Simulation summary

V2TiSe4 (C2/m) by r2SCAN + spin-orbit coupling -> local orbital moment on V with [0.64 0 1] as the spin quantisation axis -0.019 Bohr magnetons
Au6PdBa2Si (R-3m) by r²SCAN -> zz component of the Au electric-field-gradient tensor in its principal axis system -30.1 ×10²¹ V/m², Au-site field-gradient asymmetry parameter 0.06, unsigned quadrupole coupling constant (QCC) of Au 398 MHz, highest pure quadrupole resonance frequency of gold 199 MHz
KF5 (P-1) by r²SCAN -> shortest F–F distance 1.46 Å, minimum potassium–fluorine bond distance d_min 2.63 Å
IrPtCaO6 (P-31c), 193Ir Mössbauer resonance by r²SCAN -> Ir Mössbauer ΔEQ 1.69 mm/s, zz component of the Ir electric-field-gradient tensor in its principal axis system 10.9 ×10²¹ V/m², Ir-site field-gradient asymmetry parameter 0.00
CoPt2Cu (R-3m) by r²SCAN -> zz component of the Pt electric-field-gradient tensor in its principal axis system 7.44 ×10²¹ V/m², Pt-site field-gradient asymmetry parameter 0.00
HgNaPO4 (Cmcm), at a temperature of 300 K by r²SCAN -> κph ∥ a 1.8 W m-1 K-1, c-axis phonon thermal conductivity kph 7.7 W m-1 K-1
CuTe contact to AlGaAs2(001) by r²SCAN -> interfacial energy γ 0.00 J/m2
Ga2Rh4NiY (P4/mmm) by r2SCAN + spin-orbit coupling -> Rh orbital magnetic moment (spin quantization axis along c) 0.016 Bohr magnetons, rhodium orbital moment m_orb for S ∥ a 0.009 Bohr magnetons
Ia-3d Y3Al5O12(110) grown on Pnma LaLuO3(001) by r2SCAN+rVV10 -> ideal work of separation 2.44 J/m2, interface dipole potential step ΔV 0.23 eV
a-Al2O3 on an InGaP2 substrate by r²SCAN (remark: a learned potential made the glass; this method failed its lab check) -> dielectric film density 3.015 g/cc, relative permittivity of the insulating film at optical frequencies 2.713
AlIrRuY2 (Imm2), 193Ir Mössbauer resonance by r²SCAN -> Ir Mössbauer ΔEQ -6.56 mm/s, zz component of the Ir electric-field-gradient tensor in its principal axis system -41.2 ×10²¹ V/m², Ir-site field-gradient asymmetry parameter 0.45
Pu2NpRb3S6 (C2/m) by r2SCAN+rVV10 shifted to the HSE06 gap -> 589 nm absorption coefficient due to k-conserving transitions 10 per μm
Ag2In2TeS3 (C2) by GW (G0W0@r2SCAN) -> calculated electronic band gap 1.52 eV
TaBi3O7 (P-1), W atom occupying a Ta lattice site, 1b position, fractional coordinates 0, 0, 0.5, optimal growth conditions for forming the defect by r2SCAN with HSE06 band edges (remark: further charges may be stable) -> defect formation energy at mid-gap 0.00 eV
TlPtFr (C2/m) by r²SCAN -> zz component of the Pt electric-field-gradient tensor in its principal axis system -10.2 ×10²¹ V/m², Pt-site field-gradient asymmetry parameter 0.20
Ni5Eu (P6/mmm) by r²SCAN -> lowest-energy plasmon 7.88 eV